Formula & Symmetry & System & Theory & Remark & Interaction energy of the pair (negative for attraction) [eV] \\
\hline
CdAg₅Al₁₀ & Imm2 & pair arrangement: intermediate & HSE & doubtful: it includes the strain energy of another functional's geometry & -0.052 \\
K₅SrNa₂Ag₄As₄ & P1 & pair arrangement: intermediate & HSE & doubtful: it includes the strain energy of another functional's geometry & -0.038 \\